Relaxed structures from a DFT study of these cases:
- an S vacancy with added N near the interface of amorphous HfO2 on monolayer WS2
- an S vacancy near the interface of amorphous HfO2 on monolayer WS2

They can include metastable forms and reference structures, such as a clean host or a free molecule. Learned potentials proposed many of the starting structures, and made any amorphous part.

A periodic cell (H8Hf46NO96S31W16, charge -3), relaxed in r2SCAN+rVV10:
198
Lattice="12.6808 0 0 0 10.9819 0 0 0 19.6542" pbc="T T T"
S 4.432 1.417 1.324
S 7.561 1.375 1.297
S 1.286 1.39 1.525
S 2.867 4.141 1.527
S 6.051 4.137 1.509
S 9.212 4.13 1.522
S 12.374 4.121 1.531
S 1.29 6.881 1.511
S 4.427 6.916 1.508
S 7.628 6.918 1.481
S 10.805 6.862 1.476
S 12.419 9.634 1.5
S 2.877 9.664 1.495
S 6.043 9.673 1.512
S 9.254 9.714 1.542
S 10.79 1.378 1.583
W 2.959 0.542 3.039
W 5.999 0.586 3.007
W 4.453 3.137 3.03
W 7.62 3.078 3.041
W 6.039 6.022 3.046
W 7.624 8.744 3.043
W 10.866 8.676 3.05
W 12.426 0.43 3.096
W 9.001 0.638 3.064
W 1.291 3.222 3.099
W 10.79 3.231 3.114
W 2.883 5.975 3.079
W 9.193 6.007 3.057
W 12.38 5.965 3.078
W 1.311 8.717 3.065
W 4.451 8.744 3.061
N 4.461 1.421 4.066
S 9.225 9.682 4.537
S 1.339 1.377 4.635
S 2.933 4.109 4.644
S 6.042 4.116 4.575
S 9.149 4.148 4.634
S 1.308 6.883 4.641
S 4.469 6.909 4.626
S 7.615 6.931 4.611
S 10.779 6.876 4.634
S 12.424 9.593 4.625
S 2.909 9.69 4.627
S 6.031 9.708 4.603
S 10.747 1.358 4.665
S 12.384 4.149 4.659
S 7.472 1.41 4.776
H 8.968 10.114 6.632
H 11.44 7.423 6.778
H 8.945 3.378 7.132
O 2.503 2.048 7.289
O 11.939 10.682 7.334
O 12.034 2.583 7.434
H 6.291 5.43 7.37
O 12.188 7.505 7.393
O 9.177 10.699 7.378
Hf 10.705 1.185 7.461
O 6.68 6.291 7.591
O 1.584 4.746 7.654
O 3.644 6.599 7.665
O 5.329 3.858 7.824
O 8.91 2.837 7.944
O 4.31 9.764 7.862
O 1.915 9.749 8.023
Hf 3.104 0.502 8.335
O 5.164 1.075 8.299
Hf 3.592 4.704 8.267
Hf 1.039 2.838 8.38
O 11.026 4.975 8.391
Hf 12.658 9.275 8.433
O 7.556 8.943 8.516
Hf 6.596 2.574 8.649
Hf 0.109 5.815 8.581
Hf 3.264 8.192 8.677
Hf 5.983 10.19 8.863
O 1.313 7.477 9.122
O 7.498 0.654 9.261
O 1.06 1.096 9.337
Hf 7.195 7.009 9.287
O 10.418 0.74 9.411
O 9.114 6.415 9.443
Hf 9.105 10.043 9.399
O 10.716 8.835 9.452
O 3 3.193 9.619
O 7.462 4.412 9.592
Hf 9.597 4.379 9.618
O 5.294 8.053 9.617
O 0.631 4.249 9.967
O 3.687 5.561 10.166
O 3.183 0.168 10.348
O 0.46 9.677 10.401
O 5.963 2.523 10.536
O 12.172 6.53 10.464
O 11.126 3.187 10.601
O 3.066 8.278 10.818
O 5.804 10.547 10.805
O 8.442 8.518 10.879
O 8.56 2.642 11.014
Hf 10.206 7.339 10.964
O 6.51 6.214 11.141
Hf 1.181 0.505 11.221
Hf 0.882 7.9 11.214
Hf 10.309 1.549 11.302
Hf 4.622 6.937 11.34
O 8.875 10.91 11.328
Hf 7.108 1.054 11.444
Hf 2.903 4.019 11.444
O 10.241 5.324 11.41
Hf 6.842 4.147 11.578
Hf 12.183 4.672 11.655
Hf 4.049 10.165 11.88
O 1.498 5.487 11.992
O 1.79 2.301 12.117
O 12.041 0.754 12.201
O 11.637 8.242 12.159
O 4.866 4.273 12.278
O 5.26 8.587 12.512
O 2.095 10.245 12.532
Hf 8.256 9.283 12.784
O 9.283 7.382 13.021
O 4.566 0.596 13.087
O 6.862 2.425 13.063
O 8.196 4.663 13.062
O 1.515 7.899 13.077
O 3.76 6.559 13.186
O 7.153 10.876 13.219
O 9.806 1.698 13.3
O 12.314 3.592 13.39
O 9.954 9.824 13.538
O 2.772 4.047 13.692
O 12.195 6.164 13.699
Hf 1.788 6.087 14.032
Hf 11.176 0.371 14.149
Hf 11.055 7.944 14.099
Hf 1.331 2.606 14.164
O 6.031 5.958 14.205
Hf 8.533 2.998 14.331
Hf 8.067 6.277 14.421
Hf 5.048 7.761 14.371
O 7.203 8.307 14.426
Hf 1.615 9.46 14.423
Hf 5.92 0.886 14.499
Hf 4.635 4.489 14.462
O 12.256 9.597 14.562
O 1.723 0.554 14.687
O 3.565 9.093 14.875
O 4.786 2.513 15.122
Hf 11.568 4.788 15.213
O 10.006 6.172 15.171
O 12.444 1.77 15.355
O 0.946 4.577 15.356
O 1.353 7.544 15.421
O 10.198 3.271 15.474
O 7.819 4.529 15.532
O 3.433 5.833 15.508
O 7.533 1.784 15.602
O 5.714 10.274 15.694
O 10.195 0.536 15.818
O 9.945 8.7 15.897
O 2.265 2.614 16.121
O 5.254 7.779 16.389
O 11.991 6.544 16.473
O 7.873 6.921 16.502
O 5.298 4.515 16.585
Hf 1.292 0.735 16.737
Hf 7.099 8.872 16.654
O 1.651 9.684 16.67
Hf 3.918 9.526 16.886
Hf 11.226 2.091 17.062
Hf 4.233 2.494 17.098
O 8.094 10.523 17.133
O 11.833 4.088 17.182
Hf 10.177 7.119 17.165
O 3.352 0.544 17.288
Hf 1.235 4.001 17.328
Hf 0.835 7.743 17.298
O 12.085 0.13 17.405
Hf 7.224 5.062 17.366
Hf 10.265 10.192 17.383
Hf 3.824 6.01 17.485
Hf 7.729 1.526 17.622
O 3.067 7.928 17.811
O 5.774 1.606 17.893
O 1.64 5.939 17.871
O 0.555 2.22 18.017
O 11.605 8.486 17.953
O 7.878 3.423 18.122
O 3.258 4.025 18.051
O 9.769 1.245 18.198
O 5.668 9.374 18.166
O 9.167 5.66 18.252
O 8.947 8.528 18.274
O 5.691 6.045 18.521
H 9.511 4.974 18.842
H 5.864 10.051 18.829
H 8.856 8.5 19.238
H 5.828 6.586 19.309

A periodic cell (H8Hf46NO96S31W16, charge -2, net moment 1 μB), relaxed in r2SCAN+rVV10:
198
Lattice="12.6808 0 0 0 10.9819 0 0 0 19.6542" pbc="T T T"
S 4.503 1.424 1.338
S 1.355 1.411 1.53
S 7.679 1.405 1.494
S 9.305 4.138 1.509
S 12.466 4.147 1.534
S 2.951 4.16 1.536
S 6.094 4.153 1.51
S 1.369 6.904 1.518
S 4.501 6.931 1.545
S 7.682 6.902 1.501
S 10.868 6.886 1.51
S 2.948 9.674 1.508
S 6.115 9.683 1.52
S 9.293 9.663 1.523
S 12.486 9.66 1.483
S 10.88 1.42 1.55
W 3.024 0.555 3.044
W 6.008 0.557 3.037
W 4.522 3.143 3.045
W 10.92 8.747 3.047
W 9.264 0.507 3.076
W 12.454 0.465 3.091
W 1.382 3.245 3.103
W 10.865 3.249 3.107
W 7.705 3.251 3.058
W 2.941 5.984 3.098
W 6.103 5.992 3.072
W 9.25 5.964 3.065
W 12.472 5.987 3.08
W 1.364 8.739 3.068
W 7.673 8.731 3.063
W 4.54 8.772 3.081
N 4.521 1.417 4.088
S 1.396 1.388 4.628
S 7.627 1.417 4.625
S 6.085 4.123 4.618
S 4.536 6.923 4.638
S 7.683 6.908 4.628
S 10.848 6.902 4.601
S 9.285 9.618 4.581
S 12.484 9.622 4.634
S 2.963 9.707 4.632
S 6.105 9.718 4.641
S 10.843 1.397 4.66
S 3.005 4.12 4.662
S 9.263 4.158 4.657
S 12.468 4.17 4.655
S 1.373 6.913 4.651
H 8.963 10.114 6.662
H 11.386 7.424 6.809
H 8.951 3.39 7.151
O 2.481 2.046 7.28
O 11.887 10.665 7.322
O 12.022 2.578 7.405
H 6.268 5.423 7.395
O 12.157 7.5 7.392
O 9.127 10.746 7.376
Hf 10.687 1.19 7.513
O 1.56 4.748 7.646
O 6.666 6.289 7.585
O 3.622 6.601 7.651
O 5.309 3.86 7.815
O 8.894 2.821 7.94
O 4.286 9.764 7.856
O 1.888 9.751 8.008
Hf 3.08 0.5 8.33
O 5.147 1.074 8.283
Hf 3.569 4.706 8.261
Hf 1.02 2.839 8.374
O 10.999 4.968 8.389
Hf 12.635 9.273 8.43
O 7.537 8.948 8.508
Hf 0.084 5.811 8.585
Hf 6.568 2.578 8.661
Hf 3.239 8.19 8.669
Hf 5.959 10.19 8.861
O 1.287 7.48 9.113
O 7.475 0.66 9.267
O 1.025 1.094 9.328
Hf 7.172 7.016 9.284
O 10.413 0.728 9.436
O 9.088 6.412 9.447
O 10.685 8.833 9.445
Hf 9.078 10.043 9.41
O 2.974 3.19 9.608
O 7.441 4.403 9.588
Hf 9.575 4.381 9.63
O 5.27 8.055 9.611
O 0.604 4.247 9.961
O 3.661 5.559 10.157
O 3.152 0.166 10.34
O 0.429 9.678 10.393
O 5.93 2.525 10.536
O 12.151 6.53 10.466
O 11.103 3.183 10.604
O 3.041 8.276 10.812
O 5.773 10.55 10.8
O 8.416 8.521 10.876
O 8.538 2.642 11.022
Hf 10.183 7.338 10.963
O 6.484 6.214 11.132
Hf 1.151 0.505 11.216
Hf 0.859 7.904 11.21
Hf 10.288 1.551 11.322
Hf 4.595 6.932 11.337
O 8.853 10.911 11.331
Hf 7.082 1.054 11.441
Hf 2.881 4.01 11.439
O 10.222 5.323 11.411
Hf 6.812 4.149 11.574
Hf 12.165 4.669 11.659
Hf 4.017 10.157 11.87
O 1.479 5.473 11.991
O 1.764 2.297 12.112
O 12.019 0.749 12.214
O 11.613 8.244 12.157
O 4.841 4.279 12.274
O 5.233 8.584 12.507
O 2.063 10.237 12.524
Hf 8.234 9.283 12.784
O 9.258 7.381 13.017
O 4.524 0.595 13.077
O 6.83 2.43 13.055
O 8.171 4.67 13.052
O 1.488 7.889 13.074
O 3.736 6.557 13.186
O 7.122 10.873 13.207
O 9.785 1.692 13.31
O 12.288 3.582 13.391
O 9.93 9.822 13.542
O 2.754 4.035 13.691
O 12.172 6.154 13.692
Hf 1.767 6.077 14.028
Hf 11.034 7.937 14.093
Hf 11.155 0.361 14.159
Hf 1.31 2.597 14.163
O 6.006 5.955 14.207
Hf 8.515 3.011 14.304
Hf 8.041 6.277 14.418
Hf 5.023 7.759 14.365
O 7.179 8.308 14.425
Hf 1.591 9.451 14.418
Hf 5.881 0.879 14.478
Hf 4.615 4.479 14.462
O 12.232 9.588 14.571
O 1.7 0.544 14.689
O 3.541 9.088 14.871
O 4.765 2.505 15.131
Hf 11.546 4.777 15.208
O 9.983 6.166 15.164
O 12.422 1.761 15.361
O 0.924 4.563 15.353
O 1.338 7.534 15.418
O 10.168 3.266 15.478
O 7.796 4.523 15.528
O 3.411 5.817 15.508
O 7.511 1.782 15.559
O 5.693 10.274 15.682
O 10.164 0.533 15.829
O 9.916 8.7 15.899
O 2.249 2.599 16.124
O 5.231 7.78 16.391
O 11.97 6.537 16.462
O 7.844 6.917 16.498
O 5.279 4.504 16.593
Hf 7.07 8.871 16.641
Hf 1.272 0.724 16.739
O 1.629 9.674 16.672
Hf 3.889 9.511 16.881
Hf 11.206 2.084 17.064
Hf 4.221 2.472 17.105
Hf 10.154 7.11 17.148
O 11.812 4.08 17.183
O 8.065 10.516 17.158
O 3.335 0.534 17.3
Hf 1.216 3.987 17.324
Hf 0.814 7.73 17.292
O 12.059 0.121 17.413
Hf 7.198 5.057 17.36
Hf 10.243 10.18 17.387
Hf 7.731 1.539 17.539
Hf 3.798 5.993 17.481
O 3.046 7.913 17.816
O 5.786 1.579 17.897
O 1.618 5.924 17.872
O 0.533 2.21 18.023
O 11.581 8.472 17.954
O 7.843 3.421 18.139
O 3.24 4.003 18.055
O 9.738 1.25 18.207
O 9.15 5.654 18.249
O 5.637 9.402 18.163
O 8.922 8.509 18.272
O 5.665 6.043 18.525
H 5.833 10.189 18.69
H 9.51 4.928 18.773
H 8.809 8.39 19.223
H 5.797 6.634 19.277

A periodic cell (H8Hf46NO96S31W16, charge -1), relaxed in r2SCAN+rVV10:
198
Lattice="12.6808 0 0 0 10.9819 0 0 0 19.6542" pbc="T T T"
S 4.466 1.418 1.331
S 1.319 1.404 1.518
S 7.641 1.402 1.488
S 10.839 1.418 1.542
S 9.253 4.14 1.517
S 12.423 4.146 1.522
S 2.899 4.155 1.532
S 6.05 4.153 1.496
S 1.328 6.901 1.512
S 4.463 6.923 1.53
S 7.644 6.902 1.494
S 10.835 6.884 1.495
S 2.904 9.67 1.501
S 6.067 9.671 1.519
S 9.251 9.667 1.514
S 12.43 9.656 1.495
W 2.982 0.55 3.04
W 5.976 0.556 3.031
W 4.485 3.145 3.035
W 10.847 8.723 3.045
W 9.225 0.502 3.072
W 12.423 0.481 3.087
W 1.324 3.231 3.095
W 7.64 3.238 3.052
W 10.834 3.248 3.1
W 2.91 5.987 3.09
W 6.059 5.99 3.064
W 9.229 5.985 3.058
W 12.426 5.984 3.075
W 1.327 8.736 3.065
W 7.647 8.734 3.057
W 4.484 8.754 3.076
N 4.484 1.415 4.081
S 1.361 1.387 4.633
S 7.586 1.413 4.623
S 2.953 4.113 4.646
S 6.039 4.122 4.613
S 9.216 4.16 4.634
S 1.333 6.907 4.648
S 4.497 6.916 4.639
S 7.644 6.907 4.623
S 10.814 6.896 4.608
S 9.242 9.622 4.585
S 12.428 9.621 4.615
S 2.921 9.702 4.631
S 6.057 9.707 4.63
S 10.804 1.399 4.654
S 12.427 4.168 4.654
H 8.975 10.11 6.684
H 11.295 7.434 6.924
H 8.981 3.399 7.157
O 2.488 2.046 7.257
O 11.891 10.662 7.297
O 12.04 2.578 7.369
H 6.279 5.424 7.418
O 12.139 7.509 7.389
O 9.136 10.767 7.373
Hf 10.704 1.194 7.537
O 1.577 4.757 7.631
O 6.688 6.293 7.57
O 3.633 6.61 7.644
O 5.32 3.871 7.807
O 4.3 9.777 7.84
O 8.918 2.816 7.934
O 1.899 9.764 7.989
Hf 3.093 0.512 8.323
O 5.161 1.083 8.274
Hf 3.582 4.716 8.271
Hf 1.03 2.846 8.358
O 11.006 4.977 8.368
Hf 12.646 9.282 8.425
O 7.553 8.958 8.496
Hf 0.095 5.815 8.581
Hf 6.579 2.584 8.662
Hf 3.249 8.205 8.656
Hf 5.97 10.196 8.857
O 1.294 7.496 9.089
O 7.489 0.668 9.264
O 1.03 1.103 9.315
Hf 7.188 7.023 9.276
O 10.442 0.723 9.446
O 9.104 6.422 9.44
O 10.695 8.839 9.435
Hf 9.088 10.048 9.416
O 2.977 3.193 9.6
O 7.459 4.407 9.577
Hf 9.591 4.39 9.625
O 5.286 8.068 9.597
O 0.598 4.254 9.934
O 3.686 5.556 10.161
O 3.161 0.174 10.332
O 0.439 9.689 10.383
O 5.94 2.534 10.532
O 12.171 6.537 10.461
O 11.114 3.186 10.596
O 3.052 8.283 10.793
O 5.783 10.559 10.793
O 8.429 8.528 10.869
O 8.55 2.649 11.021
Hf 10.2 7.344 10.959
O 6.495 6.22 11.12
Hf 1.162 0.516 11.206
Hf 0.873 7.918 11.199
Hf 10.301 1.56 11.328
Hf 4.609 6.951 11.324
O 8.867 10.919 11.33
Hf 7.094 1.06 11.437
Hf 2.917 4.003 11.445
O 10.24 5.329 11.401
Hf 6.832 4.157 11.569
Hf 12.184 4.671 11.652
Hf 4.029 10.172 11.867
O 1.502 5.454 11.981
O 1.781 2.302 12.107
O 12.035 0.756 12.214
O 11.629 8.254 12.15
O 4.866 4.269 12.282
O 5.239 8.594 12.502
O 2.071 10.241 12.512
Hf 8.253 9.291 12.779
O 8.189 4.678 13.047
O 9.275 7.388 13.009
O 4.536 0.615 13.066
O 6.849 2.436 13.051
O 1.506 7.888 13.06
O 3.754 6.556 13.171
O 7.133 10.876 13.199
O 9.802 1.696 13.313
O 12.302 3.581 13.386
O 9.948 9.828 13.54
O 2.777 4.031 13.691
O 12.19 6.153 13.675
Hf 1.788 6.076 14.014
Hf 11.054 7.939 14.084
Hf 11.174 0.362 14.157
Hf 1.328 2.598 14.157
O 6.023 5.958 14.207
Hf 8.534 3.019 14.297
Hf 8.057 6.285 14.411
Hf 5.035 7.759 14.356
O 7.193 8.315 14.416
Hf 1.608 9.453 14.405
Hf 5.896 0.888 14.468
Hf 4.637 4.477 14.458
O 12.249 9.588 14.572
O 1.717 0.546 14.684
O 3.559 9.097 14.859
O 4.787 2.51 15.139
Hf 11.565 4.78 15.194
O 9.998 6.17 15.154
O 0.942 4.566 15.343
O 12.442 1.764 15.362
O 1.368 7.535 15.404
O 10.185 3.271 15.478
O 7.814 4.529 15.525
O 3.434 5.822 15.499
O 7.528 1.789 15.55
O 5.712 10.288 15.677
O 10.181 0.54 15.829
O 9.925 8.709 15.896
O 2.27 2.601 16.122
O 11.988 6.552 16.433
O 5.249 7.792 16.384
O 7.859 6.927 16.493
O 5.296 4.508 16.607
Hf 7.089 8.886 16.618
Hf 1.288 0.727 16.734
O 1.647 9.676 16.665
Hf 3.904 9.514 16.869
Hf 11.224 2.093 17.058
Hf 4.24 2.471 17.109
Hf 10.171 7.113 17.133
O 11.83 4.092 17.178
O 8.082 10.525 17.171
O 3.351 0.537 17.305
Hf 1.234 3.991 17.313
Hf 0.832 7.734 17.273
O 12.075 0.126 17.419
Hf 7.209 5.068 17.35
Hf 10.261 10.184 17.38
Hf 7.753 1.554 17.523
Hf 3.814 5.996 17.47
O 3.069 7.918 17.817
O 5.808 1.575 17.908
O 1.632 5.929 17.867
O 0.551 2.218 18.023
O 11.602 8.469 17.952
O 7.846 3.435 18.15
O 3.257 4.007 18.06
O 9.753 1.268 18.21
O 9.171 5.661 18.247
O 5.658 9.429 18.156
O 8.946 8.51 18.27
O 5.681 6.078 18.526
H 5.851 10.272 18.591
H 9.539 4.895 18.704
H 5.839 6.803 19.142
H 8.824 8.36 19.214

A periodic cell (H8Hf46NO96S31W16, net moment 1 μB), relaxed in r2SCAN+rVV10:
198
Lattice="12.6808 0 0 0 10.9819 0 0 0 19.6542" pbc="T T T"
S 4.469 1.369 1.346
S 1.317 1.364 1.532
S 7.648 1.365 1.501
S 2.894 4.108 1.548
S 6.059 4.112 1.508
S 9.258 4.105 1.521
S 12.422 4.108 1.531
S 10.838 6.85 1.506
S 1.329 6.853 1.533
S 4.465 6.861 1.549
S 7.647 6.859 1.51
S 2.909 9.612 1.523
S 6.064 9.611 1.535
S 9.249 9.626 1.533
S 12.435 9.614 1.511
S 10.839 1.377 1.552
W 5.993 0.499 3.042
W 4.488 3.111 3.05
W 12.426 0.445 3.098
W 2.972 0.496 3.058
W 9.226 0.466 3.083
W 1.318 3.189 3.109
W 7.65 3.199 3.061
W 10.835 3.21 3.106
W 2.905 5.932 3.11
W 6.068 5.938 3.079
W 9.236 5.946 3.068
W 12.422 5.942 3.088
W 1.332 8.688 3.083
W 4.487 8.691 3.096
W 7.644 8.689 3.075
W 10.848 8.685 3.061
N 4.484 1.368 4.046
S 1.353 1.349 4.645
S 7.596 1.377 4.629
S 6.054 4.078 4.622
S 9.225 4.123 4.644
S 7.652 6.861 4.636
S 10.815 6.857 4.623
S 2.923 9.641 4.644
S 9.244 9.586 4.601
S 12.43 9.584 4.631
S 6.057 9.65 4.643
S 10.808 1.366 4.658
S 2.942 4.065 4.659
S 12.419 4.128 4.667
S 1.327 6.858 4.663
S 4.501 6.853 4.659
H 8.992 10.106 6.709
H 11.219 7.433 7.033
O 2.476 2.036 7.239
H 9.003 3.408 7.176
O 12.046 2.574 7.346
O 11.88 10.656 7.287
H 6.28 5.427 7.444
O 12.111 7.51 7.395
O 9.13 10.787 7.377
Hf 10.707 1.195 7.571
O 1.579 4.762 7.623
O 6.693 6.3 7.566
O 3.628 6.622 7.636
O 5.317 3.881 7.802
O 4.297 9.786 7.836
O 8.928 2.811 7.941
O 1.894 9.771 7.982
Hf 3.088 0.517 8.33
O 5.157 1.091 8.272
Hf 3.583 4.729 8.281
Hf 1.03 2.851 8.354
O 11.002 4.979 8.365
Hf 12.641 9.285 8.432
O 7.551 8.968 8.496
Hf 0.093 5.817 8.587
Hf 6.575 2.591 8.673
Hf 3.245 8.214 8.658
Hf 5.966 10.204 8.865
O 1.288 7.506 9.081
O 7.486 0.677 9.27
O 1.023 1.111 9.314
Hf 7.188 7.033 9.28
O 9.102 6.429 9.443
O 10.689 8.842 9.434
Hf 9.083 10.054 9.43
O 10.456 0.716 9.468
O 2.972 3.196 9.592
O 7.457 4.411 9.577
Hf 9.59 4.397 9.633
O 5.283 8.078 9.596
O 0.591 4.258 9.928
O 3.686 5.56 10.164
O 3.155 0.179 10.335
O 0.434 9.696 10.384
O 5.933 2.542 10.539
O 12.171 6.542 10.465
O 11.112 3.189 10.599
O 3.047 8.287 10.792
O 5.778 10.568 10.799
O 8.425 8.535 10.872
O 8.546 2.657 11.03
Hf 10.198 7.349 10.965
O 6.491 6.227 11.119
Hf 1.155 0.523 11.21
Hf 0.871 7.925 11.201
Hf 10.298 1.569 11.345
Hf 4.606 6.96 11.329
O 8.863 10.928 11.339
Hf 7.088 1.069 11.446
Hf 2.918 4.002 11.449
O 10.24 5.334 11.405
Hf 6.831 4.166 11.574
Hf 12.185 4.673 11.656
Hf 4.025 10.182 11.874
O 1.504 5.451 11.981
O 1.778 2.308 12.107
O 12.033 0.762 12.227
O 11.627 8.262 12.153
O 4.865 4.277 12.287
O 5.234 8.601 12.506
O 2.065 10.248 12.514
Hf 8.252 9.299 12.785
O 9.272 7.396 13.014
O 4.532 0.629 13.069
O 6.845 2.445 13.058
O 8.185 4.688 13.055
O 1.503 7.892 13.062
O 3.752 6.562 13.176
O 7.128 10.882 13.205
O 9.799 1.702 13.326
O 12.299 3.584 13.39
O 9.947 9.835 13.55
O 2.777 4.034 13.694
O 12.188 6.156 13.672
Hf 1.787 6.08 14.014
Hf 11.055 7.944 14.087
Hf 11.174 0.367 14.168
Hf 1.326 2.602 14.161
O 6.02 5.965 14.218
Hf 8.532 3.029 14.303
Hf 8.055 6.293 14.417
Hf 5.033 7.766 14.36
O 7.19 8.325 14.421
Hf 1.607 9.459 14.408
Hf 5.892 0.899 14.47
Hf 4.636 4.481 14.46
O 12.248 9.591 14.584
O 1.715 0.553 14.692
O 3.561 9.109 14.862
O 4.788 2.52 15.151
Hf 11.563 4.787 15.194
O 9.995 6.177 15.158
O 0.94 4.571 15.345
O 12.442 1.771 15.374
O 1.379 7.54 15.406
O 10.182 3.279 15.488
O 7.813 4.538 15.537
O 3.432 5.822 15.505
O 7.524 1.799 15.555
O 5.713 10.303 15.687
O 10.179 0.55 15.843
O 9.916 8.721 15.908
O 2.272 2.608 16.131
O 11.986 6.569 16.422
O 5.249 7.804 16.391
O 7.855 6.939 16.503
O 5.294 4.514 16.628
Hf 7.09 8.903 16.612
Hf 1.287 0.734 16.741
O 1.648 9.683 16.671
Hf 3.902 9.521 16.872
Hf 11.224 2.104 17.065
Hf 4.239 2.478 17.118
Hf 10.169 7.119 17.133
O 11.829 4.105 17.185
O 8.081 10.536 17.196
O 3.349 0.544 17.32
Hf 1.232 3.999 17.315
Hf 0.83 7.741 17.27
O 12.073 0.136 17.437
Hf 7.202 5.081 17.354
Hf 10.26 10.191 17.386
Hf 7.754 1.57 17.522
Hf 3.811 6.002 17.472
O 3.073 7.926 17.832
O 5.809 1.58 17.928
O 1.628 5.938 17.877
O 0.552 2.23 18.038
O 11.603 8.471 17.964
O 3.255 4.013 18.079
O 9.75 1.291 18.227
O 7.829 3.45 18.174
O 5.659 9.447 18.166
O 9.173 5.67 18.26
O 8.952 8.514 18.284
O 5.679 6.115 18.543
H 5.854 10.318 18.546
H 9.548 4.877 18.66
H 5.842 6.938 19.02
H 8.833 8.34 19.223
